Calculated properties

Ti$_5$In$_3$ (P6$_3$/mcm, no. 193) was studied in SevenNet-0 (machine-learned potential), where its second-order elastic constant C$_{44}$ equals 21.18 GPa, its ν$_{VRH}$ equals 0.398, its v$_L$ (polycrystal) equals 4.518 km s⁻¹, its shear sound speed (polycrystalline) equals 1.857 km s⁻¹ and its Debye temperature from elastic constants equals 233.2 K.
Within r2SCAN, ZrCo$_7$ (Fm-3m, no. 225) (lattice parameters set to ZrIr$_7$ values) is found to have a second-order elastic constant C$_{44}$ of 52.70 GPa, a maximum local spin moment of 1.994 μ_B, a ν$_{VRH}$ of 0.228, a v$_L$ (polycrystal) of 3.805 km s⁻¹, a shear sound speed (polycrystalline) of 2.259 km s⁻¹ and a Debye temperature from elastic constants of 302.9 K.
BaCeMn$_2$O$_6$ (P4/mmm, no. 123) was studied in MACE-MPA-0 (machine-learned potential), where its second-order elastic constant C$_{44}$ equals 79.40 GPa, its ν$_{VRH}$ equals 0.287, its v$_L$ (polycrystal) equals 6.268 km s⁻¹, its shear sound speed (polycrystalline) equals 3.428 km s⁻¹ and its Debye temperature from elastic constants equals 490.9 K.
HfCo$_4$Ge$_6$ (I-42m, no. 121) was studied in MACE-MPA-0 (machine-learned potential), where its second-order elastic constant C$_{44}$ equals 63.52 GPa, its ν$_{VRH}$ equals 0.313, its v$_L$ (polycrystal) equals 5.141 km s⁻¹, its shear sound speed (polycrystalline) equals 2.683 km s⁻¹ and its Debye temperature from elastic constants equals 363.9 K.
Within SevenNet-0 (machine-learned potential), MgRuCo$_2$C (P4/mmm, no. 123) is found to have a second-order elastic constant C$_{44}$ of 23.88 GPa, a ν$_{VRH}$ of 0.376, a v$_L$ (polycrystal) of 5.552 km s⁻¹, a shear sound speed (polycrystalline) of 2.478 km s⁻¹ and a Debye temperature from elastic constants of 367.9 K.
FeRhAl2 (P4/mmm) (on the lattice of FeCoAl2) was studied in SevenNet-0 (machine-learned potential), where its second-order elastic constant C$_{44}$ equals 130.9 GPa, its ν$_{VRH}$ equals 0.375, its v$_L$ (polycrystal) equals 7.550 km s⁻¹, its shear sound speed (polycrystalline) equals 3.372 km s⁻¹ and its Debye temperature from elastic constants equals 498.8 K.
CoCu$_7$ (P-6m2, no. 187) was studied in EAM (force field), where its second-order elastic constant C$_{44}$ equals 34.09 GPa, its ν$_{VRH}$ equals 0.343, its v$_L$ (polycrystal) equals 4.817 km s⁻¹, its shear sound speed (polycrystalline) equals 2.356 km s⁻¹ and its Debye temperature from elastic constants equals 345.3 K.
Within PET-OMat-S (machine-learned potential), Y$_2$IrCo$_3$ (R-3m, no. 166) is found to have a second-order elastic constant C$_{44}$ of 45.31 GPa, a ν$_{VRH}$ of 0.333, a v$_L$ (polycrystal) of 4.216 km s⁻¹, a shear sound speed (polycrystalline) of 2.110 km s⁻¹ and a Debye temperature from elastic constants of 280.1 K.
Within EAM (force field), Ti$_3$Co$_2$Cu$_3$ (P-62m, no. 189) is found to have a second-order elastic constant C$_{44}$ of 67.82 GPa, a ν$_{VRH}$ of 0.357, a v$_L$ (polycrystal) of 4.683 km s⁻¹, a shear sound speed (polycrystalline) of 2.206 km s⁻¹ and a Debye temperature from elastic constants of 303.6 K.
Sr$_3$Mg$_2$Ag$_2$Sb$_4$ (P-3m1, no. 164) (lattice parameters set to Sr$_3$Mg$_2$Ag$_2$As$_4$ values) was studied in PET-MAD-S 1.6 (machine-learned potential), where its second-order elastic constant C$_{44}$ equals 45.62 GPa, its ν$_{VRH}$ equals 0.291, its v$_L$ (polycrystal) equals 4.723 km s⁻¹, its shear sound speed (polycrystalline) equals 2.564 km s⁻¹ and its Debye temperature from elastic constants equals 291.2 K.
Within SevenNet-0 (machine-learned potential), ordered Mg$_{0.5}$Cd$_{0.5}$S (P-4m2, no. 115) (lattice parameters set to MgCdSe$_2$ values) is found to have a second-order elastic constant C$_{44}$ of 25.57 GPa, a ν$_{VRH}$ of 0.209, a v$_L$ (polycrystal) of 4.255 km s⁻¹, a shear sound speed (polycrystalline) of 2.582 km s⁻¹ and a Debye temperature from elastic constants of 278.4 K.
Within PET-OMAD-S (machine-learned potential), ordered ZnSn$_{0.5}$Si$_{0.5}$Sb$_2$ (I-4, no. 82) is found to have a second-order elastic constant C$_{44}$ of 33.90 GPa, a ν$_{VRH}$ of 0.286, a v$_L$ (polycrystal) of 3.933 km s⁻¹, a shear sound speed (polycrystalline) of 2.153 km s⁻¹ and a Debye temperature from elastic constants of 232.7 K.
SrPbBi2 (P4/mmm) was studied in PET-OMAD-S (machine-learned potential), where its second-order elastic constant C$_{44}$ equals 21.51 GPa, its ν$_{VRH}$ equals 0.337, its v$_L$ (polycrystal) equals 2.546 km s⁻¹, its shear sound speed (polycrystalline) equals 1.262 km s⁻¹ and its Debye temperature from elastic constants equals 134.4 K.
LaPt$_2$Ni (P4/mmm, no. 123) was studied in PET-OMat-S (machine-learned potential), where its second-order elastic constant C$_{44}$ equals 52.39 GPa, its ν$_{VRH}$ equals 0.335, its v$_L$ (polycrystal) equals 3.817 km s⁻¹, its shear sound speed (polycrystalline) equals 1.902 km s⁻¹ and its Debye temperature from elastic constants equals 242.4 K.
MnNi$_3$ (P6$_3$/mmc, no. 194) was studied in PET-OMat-S (machine-learned potential), where its second-order elastic constant C$_{44}$ equals 67.76 GPa, its ν$_{VRH}$ equals 0.288, its v$_L$ (polycrystal) equals 5.702 km s⁻¹, its shear sound speed (polycrystalline) equals 3.114 km s⁻¹ and its Debye temperature from elastic constants equals 460.9 K.
Within optB86b-vdW, LiNbFeSn (F-43m) is found to have a second-order elastic constant C$_{44}$ of 79.30 GPa, a ν$_{VRH}$ of 0.283, a v$_L$ (polycrystal) of 5.638 km s⁻¹, a shear sound speed (polycrystalline) of 3.099 km s⁻¹ and a Debye temperature from elastic constants of 422.4 K.
W4AgRhAl6 (P-3m1, No. 164) was studied in PET-OMat-S (machine-learned potential), where its second-order elastic constant C$_{44}$ equals 50.14 GPa, its ν$_{VRH}$ equals 0.344, its v$_L$ (polycrystal) equals 5.004 km s⁻¹, its shear sound speed (polycrystalline) equals 2.438 km s⁻¹ and its Debye temperature from elastic constants equals 330.7 K.
HfZrRuNi (P4mm, no. 99) was studied in SevenNet-l3i5 (machine-learned potential), where its second-order elastic constant C$_{44}$ equals 28.12 GPa, its ν$_{VRH}$ equals 0.415, its v$_L$ (polycrystal) equals 4.513 km s⁻¹, its shear sound speed (polycrystalline) equals 1.723 km s⁻¹ and its Debye temperature from elastic constants equals 225.7 K.
Fe$_2$PtPdNi$_4$ (P4/mmm, no. 123) was studied in PBEsol, where its second-order elastic constant C$_{44}$ equals 141.9 GPa, its ν$_{VRH}$ equals 0.297, its v$_L$ (polycrystal) equals 5.672 km s⁻¹, its shear sound speed (polycrystalline) equals 3.045 km s⁻¹ and its Debye temperature from elastic constants equals 443.7 K.
RuNiSi (P4/nmm, no. 129) was studied in r2SCAN (remark: doubtful: the cell is unstable against strain in DFT), where its second-order elastic constant C$_{44}$ equals 112.7 GPa and its ν$_{VRH}$ equals 0.340.
TiCu$_2$Al (P4/mmm, no. 123) was studied in MACE-MPA-0 (machine-learned potential), where its second-order elastic constant C$_{44}$ equals 96.65 GPa, its ν$_{VRH}$ equals 0.317, its v$_L$ (polycrystal) equals 5.822 km s⁻¹, its shear sound speed (polycrystalline) equals 3.014 km s⁻¹ and its Debye temperature from elastic constants equals 420.0 K.
Within SevenNet-l3i5 (machine-learned potential), SrSi4O9 (P-6c2) is found to have a second-order elastic constant C$_{44}$ of 63.22 GPa, a ν$_{VRH}$ of 0.277, a v$_L$ (polycrystal) of 8.269 km s⁻¹, a shear sound speed (polycrystalline) of 4.593 km s⁻¹ and a Debye temperature from elastic constants of 660.7 K.
V2Rh3 (I4/mmm) was studied in MACE-MPA-0 (machine-learned potential), where its second-order elastic constant C$_{44}$ equals 97.45 GPa, its ν$_{VRH}$ equals 0.315, its v$_L$ (polycrystal) equals 5.728 km s⁻¹, its shear sound speed (polycrystalline) equals 2.978 km s⁻¹ and its Debye temperature from elastic constants equals 414.1 K.
Within PBEsol, MgSnTe2 (P4/nmm) is found to have a second-order elastic constant C$_{44}$ of 19.72 GPa, a ν$_{VRH}$ of 0.242, a v$_L$ (polycrystal) of 3.907 km s⁻¹, a shear sound speed (polycrystalline) of 2.280 km s⁻¹ and a Debye temperature from elastic constants of 245.9 K.